Computed values

Mg₃CoAl₃Si₂ in No. 189 | DFT (r2SCAN) | average QTAIM charge of Mg: 1.60 e | average QTAIM charge of Co: -3.76 e | average QTAIM charge of Al: 1.35 e | average QTAIM charge of Si: -2.54 e
Cu₃Ag in No. 12 | DFT (r2SCAN) | average QTAIM charge of Cu: 0.04 e | average QTAIM charge of Ag: -0.13 e
wurtzite-stannite copper zinc silicon selenide | DFT (r2SCAN) | average QTAIM charge of Cu: 0.42 e | average QTAIM charge of Zn: 0.83 e | average QTAIM charge of Si: 2.10 e | average QTAIM charge of Se: -0.94 e
orthorhombic perovskite magnesium titanate in No. 62 | DFT (r2SCAN) | average QTAIM charge of Mg: 1.77 e | average QTAIM charge of Ti: 2.35 e | average QTAIM charge of O: -1.37 e
Y6PtSb2 in P-62m | r2SCAN+rVV10 | average QTAIM charge of Y: 1.32 e | average QTAIM charge of Pt: -3.41 e | average QTAIM charge of Sb: -2.24 e
BaAcInS4 in P21/m | r2SCAN+rVV10 | average QTAIM charge of Ba: 1.53 e | average QTAIM charge of In: 1.23 e | average QTAIM charge of Ac: 2.09 e | average QTAIM charge of S: -1.21 e
CrPHS in No. 160 | r2SCAN+rVV10 | average QTAIM charge of Cr: 1.05 e | average QTAIM charge of P: 0.13 e | average QTAIM charge of H: -0.48 e | average QTAIM charge of S: -0.70 e
CsK₂Mo₃F₁₂ in No. 166 | r2SCAN+U | average QTAIM charge of Cs: 0.93 e | average QTAIM charge of K: 0.93 e | average QTAIM charge of Mo: 2.18 e | average QTAIM charge of F: -0.78 e
In5GaS6 in P21/m | DFT (r2SCAN) | average QTAIM charge of In: 1.06 e | average QTAIM charge of Ga: 0.66 e | average QTAIM charge of S: -0.99 e
RbSe₆ in No. 15 | r2SCAN+rVV10 | average QTAIM charge of Rb: 0.81 e | average QTAIM charge of Se: -0.13 e
Sr₂PaNpS₆ in No. 14 | r2SCAN+rVV10 | average QTAIM charge of Sr: 1.57 e | average QTAIM charge of Pa: 2.35 e | average QTAIM charge of Np: 1.91 e | average QTAIM charge of S: -1.23 e
MgAg₅ in No. 12 | DFT (r2SCAN) | average QTAIM charge of Mg: 1.56 e | average QTAIM charge of Ag: -0.31 e
Y₂Pd₆B in No. 166 | DFT (r2SCAN) | average QTAIM charge of Y: 1.79 e | average QTAIM charge of Pd: -0.62 e | average QTAIM charge of B: 0.14 e
YNi₂Cu₃ in No. 191 | DFT (r2SCAN) | average QTAIM charge of Y: 1.72 e | average QTAIM charge of Ni: -0.43 e | average QTAIM charge of Cu: -0.29 e
Na6HfO5 in I4mm | DFT (r2SCAN) | average QTAIM charge of Na: 0.84 e | average QTAIM charge of Hf: 2.55 e | average QTAIM charge of O: -1.52 e
Y₃RhPd₂In₃ in No. 189 | DFT (r2SCAN) | average QTAIM charge of Y: 1.68 e | average QTAIM charge of Rh: -1.32 e | average QTAIM charge of Pd: -1.57 e | average QTAIM charge of In: -0.19 e
C₁₆H₆CuN₈ in No. 2 | r2SCAN+rVV10 | average QTAIM charge of Cu: 0.98 e | average QTAIM charge of C: 0.55 e | average QTAIM charge of N: -1.31 e | average QTAIM charge of H: 0.12 e
fcc cobalt | DFT (r2SCAN) | average QTAIM charge of Co: 0.00 e
TiPtCu2Zn in P21/m | DFT (r2SCAN) | average QTAIM charge of Ti: 1.47 e | average QTAIM charge of Pt: -1.29 e | average QTAIM charge of Cu: -0.16 e | average QTAIM charge of Zn: 0.13 e
KMo(SO₄)₂ in No. 147 | r2SCAN+U | average QTAIM charge of K: 0.91 e | average QTAIM charge of Mo: 2.14 e | average QTAIM charge of S: 4.10 e | average QTAIM charge of O: -1.41 e
Ni3RuPt in P-1 | DFT (r2SCAN) | average QTAIM charge of Ni: 0.17 e | average QTAIM charge of Ru: 0.07 e | average QTAIM charge of Pt: -0.58 e
MoSi in No. 62 | DFT (r2SCAN) | average QTAIM charge of Mo: 0.25 e | average QTAIM charge of Si: -0.25 e
BaPd₆Ag₆ in No. 71 | DFT (r2SCAN) | average QTAIM charge of Ba: 1.33 e | average QTAIM charge of Pd: -0.28 e | average QTAIM charge of Ag: 0.06 e
Ti₂Rh₅ZnB₂ in No. 127 | DFT (r2SCAN) | average QTAIM charge of Ti: 1.54 e | average QTAIM charge of Rh: -0.66 e | average QTAIM charge of Zn: 0.32 e | average QTAIM charge of B: -0.05 e
ordered Sr₀.₅Ca₁.₅PuN₃ in No. 12 | DFT (r2SCAN) | average QTAIM charge of Sr: 1.43 e | average QTAIM charge of Ca: 1.46 e | average QTAIM charge of Pu: 2.05 e | average QTAIM charge of N: -1.65 e
CeAm4N5 in R-3m | DFT (r2SCAN) | average QTAIM charge of Ce: 1.88 e | average QTAIM charge of Am: 1.60 e | average QTAIM charge of N: -1.66 e
Ag₂HgGeTe₃S in No. 8 | r2SCAN+rVV10 | average QTAIM charge of Ag: 0.22 e | average QTAIM charge of Hg: 0.23 e | average QTAIM charge of Ge: 0.71 e | average QTAIM charge of Te: -0.21 e | average QTAIM charge of S: -0.75 e
Bi₂ReO₆ in No. 41 | DFT (r2SCAN) | average QTAIM charge of Bi: 2.00 e | average QTAIM charge of Re: 2.89 e | average QTAIM charge of O: -1.15 e
K₂YScS₄ in No. 10 | DFT (r2SCAN) | average QTAIM charge of K: 0.80 e | average QTAIM charge of Y: 2.03 e | average QTAIM charge of Sc: 1.91 e | average QTAIM charge of S: -1.39 e
Mn₃Fe₂Nb(PO₄)₆ in No. 1 | r2SCAN+U | average QTAIM charge of Mn: 1.98 e | average QTAIM charge of Fe: 1.57 e | average QTAIM charge of Nb: 2.99 e | average QTAIM charge of P: 3.90 e | average QTAIM charge of O: -1.48 e
Tl₃Mg₂CoF₉ in No. 164 | r2SCAN+U | average QTAIM charge of Tl: 0.88 e | average QTAIM charge of Mg: 1.80 e | average QTAIM charge of Co: 1.55 e | average QTAIM charge of F: -0.86 e
La₂Ir₃Sn₅ in No. 36 | DFT (r2SCAN) | average QTAIM charge of La: 1.48 e | average QTAIM charge of Ir: -1.48 e | average QTAIM charge of Sn: 0.30 e